Simulation summary

With r²SCAN+rVV10, we obtain for HexSH adsorbed on bare W(110) (coverage 0.88 per nm², intact) (remark: at best metastable, as a reacted form is lower in r2SCAN+rVV10) a shortest S-W bond length between adsorbate and surface of 2.42 Å, a largest change in S–H bond distance upon adsorption of 0.022 Å, a largest change in S–C bond distance upon adsorption of 0.019 Å and a largest change in C–H bond distance upon adsorption of 0.010 Å.